{"formula": "δ-titanium hydride(111) surface", "case": "thickness t = 12.8 Å", "xc": "PW91", "work function [eV]": 4.18}
{"formula": "Pt2Si", "sg": "P-62m", "case": "(10-10) surface, 22.5 Å film", "xc": "PBEsol", "work function [eV]": 5.22, "measured": "Pt2Si (I4/mmm): work function = 5.6 eV"}
{"formula": "MnP", "sg": "Pnma", "case": "(100) surface, 10.3 Å film", "xc": "PBEsol", "work function [eV]": 4.91}
{"formula": "WGeSi(100) surface", "sg": "No. 107", "case": "thickness t = 4.9 Å", "xc": "LDA", "work function [eV]": 5.03}
{"formula": "fcc copper(110) surface", "case": "thickness t = 18.9 Å", "xc": "LDA", "work function [eV]": 4.53, "measured": "work function = 4.56 eV (single crystal, (110) face, recommended from several methods)"}
{"formula": "WHfSTe3", "case": "neutral tellurium-on-sulfur antisite defect in a sheet, 36-atom supercell", "xc": "PBEsol", "remark": "doubtful", "work function [eV]": 4.93}
{"formula": "BaNiS2(100) surface", "sg": "No. 129", "case": "thickness t = 8.8 Å", "xc": "PBE", "work function [eV]": 3.94}
{"formula": "FeCo3(001) surface", "sg": "No. 15", "case": "thickness t = 6.1 Å", "xc": "PBEsol", "work function [eV]": 5.16}